Computed values

slab model of the orthorhombic Pca21 ZrO2 (011) surface (free-standing, 8 cation layers), polar axis c, 1×2 cell, with 1 × (O²⁻ added on the positive face and O²⁻ taken off on the negative face) per 76 Å² cell; r²SCAN+rVV10 (remark: not checked against measurements); ⟨d_M–O⟩ for μ_2-O at the negative polar surface 2.03 Å; mean atoms-in-molecules (AIM) charge per O atom bonded to 2 cations at the negative (P−) polar face -1.27 e; ⟨d_M–O⟩ for μ_3-O at the negative polar surface 2.13 Å; mean atoms-in-molecules (AIM) charge per O atom bonded to 3 cations at the negative (P−) polar face -1.32 e
freestanding HfO2 membrane with (-111) faces and 5 cation layers, derived from the monoclinic P21/c polymorph, at +3% biaxial strain, bare; r²SCAN+rVV10 (remark: not checked against measurements); mean surface M–(μ_2-O) bond distance 1.98 Å; avg. Bader charge of surface O (CN = 2) -1.22 e; mean surface M–(μ_3-O) bond distance 2.18 Å; avg. Bader charge of surface O (CN = 3) -1.34 e; mean surface M–(μ_4-O) bond distance 2.22 Å; avg. Bader charge of surface O (CN = 4) -1.35 e